Task: estimate the DFT-r2SCAN result for an In atom (bonded to 5 O; 3.83 Å from the defect) at an O vacancy (charge 0; the missing O was bonded to 3 In and 1 Zn; nearest metals Zn at 1.5 Å, In at 2.0 Å, In at 2.4 Å, In at 2.7 Å and In at 3.4 Å) in amorphous In-Ga-Zn-O (In:Ga:Zn = 3:1:2) (remark: not checked against measurements; a learned potential made the glass; includes a lasting rearrangement of the glass; with the core hole its sign may differ).
Answer: ΔE_B(In 1s, initial state) with respect to the pristine-film In average 0.52 eV and defect-induced initial-state shift in the In 1s binding energy of the same atom -0.01 eV

Task: estimate the ωB97M-V/C-PCM//B3LYP-D4 result for the aqueous-phase reaction of HF2⁻ with Si(OSiH3)2(OH)-Cl (a cluster representing SiO2 with residual chlorine) that breaks the Si–Cl bond (with 3 extra explicit water molecules and 1 M etchant, via an associative route other than the lowest route identified) (remark: this method missed its lab check).
Answer: Gibbs free energy of activation ΔG‡ at 25 °C for the greatest climb from the reactants or any previously reached minimum 41.1 kJ mol⁻¹

Q: What does r2SCAN with semicore states give for an In atom (bonded to 5 O at 2.10 to 2.15 Å) in amorphous indium zinc oxide with an atomic In:Zn ratio of 5:1 (quenched, defect-free, sample ID 1) (remark: such values missed their lab check, which had only other elements; a learned potential made the glass)?
A: The ¹¹⁵In NMR quadrupolar coupling parameter C_Q is 191 MHz.

Task: estimate the r2SCAN+rVV10 result for Si2Cl6 adsorbed on Si0.5Ge0.5(100)-(2×1), with one H on each dimer atom (coverage 0.82 per nm², intact) (remark: one random arrangement of the alloy).
Answer: shortest non-bonded adsorbate Si to surface H distance 2.67 angstrom, maximum change in Si–Si bond length upon adsorption 0.034 angstrom and largest adsorption-induced change in Si-Cl bond length 0.007 angstrom

Task: estimate the a collision-limit estimate on PBE0-D3(BJ) result for the gas-phase reaction GaH2(NHMe) → GaH2 + NHMe (remark: not checked against measurements).
Answer: log10 of an upper bound on the high-pressure rate constant in s⁻¹ at 200 °C -19.9, log10 of an upper bound on the high-pressure rate constant in s⁻¹ at 300 °C -13.2 and log10 of an upper bound on the high-pressure rate constant in s⁻¹ at 400 °C -8.5

Q: What does r2SCAN-D4//PBE0-D3(BJ) give for the gas-phase reaction Si(NCO)4 → Si(NCO)3 + NCO (remark: not checked against measurements)?
A: The reaction enthalpy for bond cleavage at 298 K is 490.8 kJ mol⁻¹.

Task: estimate the r2SCAN+rVV10 result for the reaction GeH4(g) → GeH3* + H* (dissociative adsorption) at the two atoms of one dimer (bare Si and bare Si) on clean strained Si(001)-(2×1), ε_∥ = +3.0% (2.51 nm² simulation cell).
Answer: difference in zero-point energy between the transition state and the adsorbed state -0.02 eV, ZPE(TS) − ZPE(separated reactants) 0.00 eV, ZPE correction to the adsorption energy of the unreacted adsorbed state 0.03 eV and zero-point energy correction to the reaction energy from the separated reactants to the product 0.05 eV

Task: estimate the r2SCAN+rVV10//rev-vdW-DF2 result for cyclo[CCHCH(O)CHCHCH](ads) + O(ads) → cyclo[CCCH(O)CHCHCH](ads) + OH(ads) on Ir(211) (remark: the same calculation in rev-vdW-DF2 missed its lab check).
Answer: activation energy relative to the separately adsorbed reactants 1.59 eV

Task: estimate the ωB97M-V//ωB97X-D3(BJ) result for the gas-phase dissociation SiH2(NsBu2)⁺ → SiH2⁺ + NsBu2 (remark: not checked against measurements).
Answer: E_diss at 0 K 5.96 eV

Task: estimate the HSE06-D3(BJ)//r2SCAN+rVV10 result for the reaction Sn* + 4 F* + NH3(g) → Sn vacancy + SnF4(NH3)(g) at a top Sn atom (originally bonded to 6 F) on (001) facet of SnF4 (in-plane supercell area: 1.65 nm2) (remark: not checked against measurements).
Answer: total reaction energy per atom removed 2.77 eV

Q: What does TASK on r2SCAN geometries give for F-43m InP containing 7.3×10²⁰ cm⁻³ of S_P defects (3.7% of P sites) (periodically repeated neutral impurity, at the pure host's r2SCAN+rVV10 lattice constants, SOC not included) (remark: not checked against measurements; the band is ill-defined at some k-points; the Fermi level is uncertain; the sampled k-points may miss some valleys)?
A: The electron Fermi energy referenced to the conduction band edge is 0.843 eV.

Q: What does r2SCAN+rVV10 give for the reaction MoO2Cl2 → MoO2Cl* + Cl* at a full inhibitor layer of ethanol (bound by EtOH → C2H5O* + ½ H2; 5.9 per nm²) on bare Mo(110) surface (1.54 nm² periodic slab model) (remark: not checked against measurements; the inhibitors move aside, over an unknown barrier; the top may be a constrained point on the way into the layer)?
A: The transition-state energy referenced to the reactants at infinite separation is -1.13 eV.

Task: estimate the ωB97M-V with measured sublimation enthalpies and rev-vdW-DF2's formation energy of the solid result for the reaction Co(CH2CHCH2)(CO)3(g) + 2/3 Si3H8(g) → CoSi2(s) + 1/2 C2H4(g) + C2H2(g) + 3 CO(g) + 19/6 H2(g) (remark: this method missed its lab check).
Answer: reaction enthalpy at 298 K 0.21 eV

Task: estimate the PBEsol on HSE06 geometries result for interstitial Hf (charge -2; 1.1 Å into the amorphous SiO2 from the interface; nearest its centre are Hf at 0.0 Å, O at 1.9 Å and O at 2.0 Å) in a stack of monoclinic HfO2(001)/amorphous SiO2 stack (remark: atoms' shifts narrowly missed their lab check; one small model of the interface; includes a wider rearrangement of the stack; atoms move off their sites).
Answer: defect-induced O 1s core-level binding energy shift (initial-state approximation, single atom at 3.7 Å from the defect centre, higher-valued of 2 groups there) -0.55 eV, defect-induced initial-state ΔE_B(Si 2p) for one atom at a distance of 3.7 Å from the defect center -1.09 eV and defect-induced initial-state ΔE_B(O 1s) for one atom at a distance of 3.8 Å from the defect center 0.14 eV

Task: estimate the DFT-r2SCAN result for an O atom (bonded to 1 In and 2 Ga at 1.85 to 2.17 Å) in amorphous InGaZnO4 of low density (5.24 g/cm³) (defect-free, quenched sample 5) (remark: such values missed their lab check; a learned potential made the glass).
Answer: ¹⁷O quadrupole coupling C_Q (eQV_zz/h) 4.05 MHz and η_Q 0.82

Q: What does rev-vdW-DF2 give for orthorhombic BPd2 (Pnnm, No. 58)?
A: The minimum B-B distance is 3.142 angstrom, the minimum B-Pd distance is 2.115 angstrom and the minimum Pd-Pd distance is 2.834 angstrom.

Task: estimate the DFT-HSE06 result for O vacancy decorated with 2 F atoms near the amorphous Al2O3/amorphous InGaZnO4 interface (in the amorphous InGaZnO4, 2.4 Å away from interface 1) (remark: one site in one model).
Answer: net spin polarization N↑ − N↓ in charge state 0 0.00 μ_B

Task: estimate the ωB97X-D3(BJ) result for gaseous Ir(CH3C(O)CHC(CH2)O)(cod) (cod: 1,5-cyclooctadiene).
Answer: μ 2.24 D

Task: estimate the TASK on r2SCAN geometries result for F-43m SiGe containing 3.7×10²⁰ cm⁻³ of N_Ge defects (1.56% of Ge sites) (neutral dopants periodically arranged in the ordered alloy, cell fixed to the undoped r2SCAN one, site point group 3m, spin-orbit interaction omitted) (remark: not checked against measurements).
Answer: conduction-band velocity normalised to the undoped value, after correction for supercell folding, at the energy to which one electron per dopant would fill the band 0.76, spectral weight of the unfolded conduction band at the level corresponding to one electron per dopant 56 %, N-projected weight of the conduction band at the E_F expected for one electron per dopant 1.4 % and host CB weight on the substitution site before doping (at E_F for one electron per dopant) 0.8 %

Task: estimate the DD-RSH-CAM result for Ta on Ga's site in wurtzite GaN (P63mc).
Answer: luminescence band width at 300 K for capture of a hole by the defect with charge +1 0.58 eV

Q: What does DFT-r2SCAN give for cubic Al3Sc (scandium trialuminide) (Pm-3m, No. 221) (L1_2 phase, under uniaxial tensile stress along [111])?
A: The tensile Cauchy stress σ at a strain of 1% is 1.93 GPa, the tensile Cauchy stress σ at a strain of 2.5% is 4.51 GPa, the tensile Cauchy stress σ at a strain of 5% is 8.11 GPa, the tensile Cauchy stress σ at a strain of 7.5% is 10.9 GPa, the tensile Cauchy stress σ at a strain of 10% is 13.2 GPa and the tensile Cauchy stress σ at a strain of 12.5% is 14.9 GPa.

Task: estimate the r2SCAN+rVV10 result for wurtzite-type AlN with gadolinium substituted on 16.7% of the cation sites ((0001) thin film, in-plane biaxial strain +2%, one Al40Gd8N48 quasirandom supercell, homogeneous ferroelectric switching along the path through the planar h-BN-like configuration) (remark: not checked against measurements).
Answer: polarization reversal barrier 311.0 meV per formula unit and E_reversed − E_initial (dopants fixed in place) 5.0 meV per formula unit

Task: estimate the HSE06 on r2SCAN geometries result for an O atom (bonded to 2 In and 2 Zn at 1.95 to 2.24 Å) in amorphous indium zinc oxide with an atomic In:Zn ratio of 1:3 (quenched, defect-free, sample ID 4) (remark: such values missed their lab check; a learned potential made the glass).
Answer: ¹⁷O quadrupole coupling C_Q (eQV_zz/h) -1.65 MHz

Q: What does ωB97M-V/SMD//B3LYP-D4 with no outer waters give for the aqueous conversion of [WO2(C3H3O4)2(H2O)] (distorted octahedral, singlet, ligand bound by 3 carboxyl O, protonated at carboxyl O ×2) to [WO2(C3H3O4)2] (octahedral, singlet, ligand bound by 4 carboxyl O, protonated at carboxyl O ×2) (balanced by liquid water; ligand, in any protonation state: malonate) (remark: not checked against measurements)?
A: The standard Gibbs free energy change at 25 °C is -10.3 kJ mol⁻¹.